Simulation summary

Formula & Space group & System & Method & Result \\
\hline
TlAuTi & F-43m, cubic & temperature: 300 & DFT (r2SCAN) & κL along the highest-κ direction at 300 K (r2SCAN, BTE) 8.29 W/(m·K); isotropic average of the lattice thermal conductivity tensor at 300 K without isotopic disorder (phonon Boltzmann equation, r2SCAN meta-GGA) 8.36 W/(m·K); four-phonon contribution to the total scattering rate of heat-carrying phonons at 300 K (BTE, r2SCAN) 17.0 %; MFP below which phonons contribute 50% of κ_lat at 300 K (r²SCAN, BTE) 259.1 nm; aa component of the lattice thermal conductivity tensor at 300 K (BTE with r2SCAN force constants) 8.29 W/(m·K); κ_lat,b (300 K, BTE, r2SCAN) 8.29 W/(m·K) \\
MgNb2Co3Sb3 & Imm2 & temperature: 300 & DFT (r2SCAN) & κL along the highest-κ direction at 300 K (r2SCAN, BTE) 14.78 W/(m·K); isotropic average of the lattice thermal conductivity tensor at 300 K without isotopic disorder (phonon Boltzmann equation, r2SCAN meta-GGA) 13.40 W/(m·K); four-phonon contribution to the total scattering rate of heat-carrying phonons at 300 K (BTE, r2SCAN) 2.8 %; MFP below which phonons contribute 50% of κ_lat at 300 K (r²SCAN, BTE) 62.6 nm; aa component of the lattice thermal conductivity tensor at 300 K (BTE with r2SCAN force constants) 13.59 W/(m·K); κ_lat,b (300 K, BTE, r2SCAN) 11.43 W/(m·K) \\
BeNH & P4/nmm & temperature: 300 & r²SCAN+rVV10 & κL along the highest-κ direction at 300 K (r2SCAN, BTE) 116.18 W/(m·K); isotropic average of the lattice thermal conductivity tensor at 300 K without isotopic disorder (phonon Boltzmann equation, r2SCAN meta-GGA) 80.58 W/(m·K); four-phonon contribution to the total scattering rate of heat-carrying phonons at 300 K (BTE, r2SCAN) 15.0 %; MFP below which phonons contribute 50% of κ_lat at 300 K (r²SCAN, BTE) 79.9 nm; aa component of the lattice thermal conductivity tensor at 300 K (BTE with r2SCAN force constants) 116.18 W/(m·K); κ_lat,b (300 K, BTE, r2SCAN) 116.18 W/(m·K) \\
Cs2LiAsO3 & P21/m & temperature: 300 & DFT (r2SCAN) & κL along the highest-κ direction at 300 K (r2SCAN, BTE) 1.51 W/(m·K); isotropic average of the lattice thermal conductivity tensor at 300 K without isotopic disorder (phonon Boltzmann equation, r2SCAN meta-GGA) 1.00 W/(m·K); four-phonon contribution to the total scattering rate of heat-carrying phonons at 300 K (BTE, r2SCAN) 15.0 %; MFP below which phonons contribute 50% of κ_lat at 300 K (r²SCAN, BTE) 11.2 nm; aa component of the lattice thermal conductivity tensor at 300 K (BTE with r2SCAN force constants) 0.72 W/(m·K); κ_lat,b (300 K, BTE, r2SCAN) 1.51 W/(m·K) \\
WAl6O12 & R-3, rhombohedral & temperature: 300 & DFT (r2SCAN) & κL along the highest-κ direction at 300 K (r2SCAN, BTE) 7.34 W/(m·K); isotropic average of the lattice thermal conductivity tensor at 300 K without isotopic disorder (phonon Boltzmann equation, r2SCAN meta-GGA) 6.57 W/(m·K); four-phonon contribution to the total scattering rate of heat-carrying phonons at 300 K (BTE, r2SCAN) 3.3 %; MFP below which phonons contribute 50% of κ_lat at 300 K (r²SCAN, BTE) 27.8 nm; aa component of the lattice thermal conductivity tensor at 300 K (BTE with r2SCAN force constants) 6.17 W/(m·K); κ_lat,b (300 K, BTE, r2SCAN) 6.17 W/(m·K) \\
IrPS & Pmn21, orthorhombic & temperature: 300 & DFT (r2SCAN) & κL along the highest-κ direction at 300 K (r2SCAN, BTE) 73.69 W/(m·K); isotropic average of the lattice thermal conductivity tensor at 300 K without isotopic disorder (phonon Boltzmann equation, r2SCAN meta-GGA) 56.30 W/(m·K); four-phonon contribution to the total scattering rate of heat-carrying phonons at 300 K (BTE, r2SCAN) 2.0 %; MFP below which phonons contribute 50% of κ_lat at 300 K (r²SCAN, BTE) 209.4 nm; aa component of the lattice thermal conductivity tensor at 300 K (BTE with r2SCAN force constants) 73.69 W/(m·K); κ_lat,b (300 K, BTE, r2SCAN) 39.43 W/(m·K) \\
BeAl2SiN4 & I-4 & temperature: 300, grain: 20 & DFT (r2SCAN) & κL along the highest-κ direction at 300 K (r2SCAN, BTE) 135.24 W/(m·K); isotropic average of the lattice thermal conductivity tensor at 300 K without isotopic disorder (phonon Boltzmann equation, r2SCAN meta-GGA) 132.61 W/(m·K); four-phonon contribution to the total scattering rate of heat-carrying phonons at 300 K (BTE, r2SCAN) 2.0 %; MFP below which phonons contribute 50% of κ_lat at 300 K (r²SCAN, BTE) 177.3 nm; aa component of the lattice thermal conductivity tensor at 300 K (BTE with r2SCAN force constants) 135.24 W/(m·K); κ_lat,b (300 K, BTE, r2SCAN) 135.24 W/(m·K) \\
WInCsO4BrCl & P-1, triclinic & - & DFT (r2SCAN) & κL along the highest-κ direction at 300 K (r2SCAN, BTE) 0.70 W/(m·K) \\